First-principles data

DFT (r2SCAN) run on Mn5Co6Ge (Immm), uniaxial [001] strain of -2% finished: D(E) averaged from about 0.4 eV below to about 0.4 eV above EF = 0.617 states/eV per atom, spin polarization near EF = 64.03 %, maximum site-projected spin moment = 3.120 μB, E_strain = 4.732 meV atom⁻¹, uniaxial stress σ (positive in tension) = -6.571 GPa